Computed values

With r²SCAN, we obtain for an In atom (bonded to 5 O; 2.98 Å from the defect) at interstitial H (charge +1; as a hydroxyl; nearest metals In at 2.7 Å, Ga at 2.7 Å, In at 2.7 Å, In at 2.8 Å and In at 2.9 Å) in amorphous mixed oxide of indium, gallium and zinc in the atomic proportions 4:1:1 (remark: such values missed their lab check, which had only other elements; a learned potential made the glass) a nuclear quadrupole interaction constant C_Q(¹¹⁵In) of -288 MHz and a quadrupolar asymmetry parameter ηQ of 0.73.

With HSE06-D3(BJ)//r²SCAN+rVV10, we obtain for the reaction PH3(g) → PH2* + H* (dissociative adsorption) at the two atoms of one dimer (bare Si and bare Si) on clean Si(001)-2×1, with one P atom just under the site (2.36 nm² cell) (remark: not checked against measurements; its electronic state is in doubt) an energy change on going from the separated reactants to the product of -2.54 eV.

With r²SCAN, we obtain for an In atom (neighbours O at 2.06, 2.14, 2.21 and 2.63 Å; H at 1.69 Å; nearest metal In at 3.17 Å; 1.69 Å from the defect) at an O vacancy holding two H (charge 0; as two H on metals; the missing O was bonded to 1 In, 1 Ga and 1 Zn; nearest metals Zn at 2.6 Å, In at 2.6 Å, Ga at 2.7 Å, Zn at 2.9 Å and Zn at 3.2 Å) in low-density a-InGaZnO₄ (ρ = 5.53 g/cm³) (remark: such values missed their lab check, which had only other elements; a learned potential made the glass) a nuclear quadrupole interaction constant C_Q(¹¹⁵In) of -591 MHz and a quadrupolar asymmetry parameter ηQ of 0.21.

Calculations on the gas-phase ion-pair formation e⁻ + BH2(OMe) → BH(OMe)⁺ + H⁻ + e⁻ with B2GP-PLYP-D3(BJ)//ωB97X-D3(BJ) (remark: not checked against measurements) yield a thermodynamic energy threshold E_thr at 0 K of 10.12 eV.

Calculations on the gas-phase dissociation pyrrolidine⁺ → C4H8N (SMILES [CH]1CCCN1) + H⁺ with ωB97M-V//ωB97X-D3(BJ) (remark: not checked against measurements) yield a dissociation energy at 0 K of 9.37 eV.

With HSE06, we obtain for interstitial Ti inside the layer in free-standing monolayer 2H-WS2 (remark: the same atoms are lower as another defect; such values missed their lab check) an E(0/+1) - E_VBM of 0.35 eV, an E_CBM - E(0/+1) of 2.01 eV, an ε(+1/0) vs. vacuum of -5.76 eV, an E(-1/0) - E_VBM of 1.75 eV, an E_CBM - E(-1/0) of 0.62 eV and an ε(0/-1) vs. vacuum of -4.37 eV.

With r²SCAN, we obtain for an O atom (bonded to 1 In and 3 Zn; 3.46 Å from the defect) at interstitial H (charge -1; as a hydroxyl; nearest metals Zn at 2.0 Å, Zn at 2.2 Å, Zn at 2.6 Å, In at 2.6 Å and Zn at 2.7 Å) in amorphous ternary oxide containing indium and zinc in a mole ratio of 1 to 3 (remark: not checked against measurements; a learned potential made the glass; it may ionize in a larger cell; metals trap two of the electrons, and in HSE06 such forms are almost never as stable as charge +1; without the cell's charged background, about 0.2 eV higher per unit of positive charge; with the core hole its sign may differ) a ΔEB(O 1s, initial state) with respect to the pristine-film O average of -0.02 eV and an O 1s BE shift (initial state only, same atom, defective minus pristine) of -0.17 eV.

With r²SCAN+rVV10, we obtain for AlCl₃ on clean TiC(100) (molecular adsorption, coverage 0.82 nm⁻²) (remark: this method missed its lab check) an adsorption energy relative to ½ Al₂Cl₆ of -1.85 eV.